We ran PET-OMat-S (machine-learned potential) on TiV3Ru2Si4 (Amm2) (remark: doubtful: the cell and its end members may not have kept one structure) and found that its ΔH_mix relative to Ti2RuSi2 (P4/mbm) and V2RuSi2 (P4/mbm) is -0.885 meV/atom.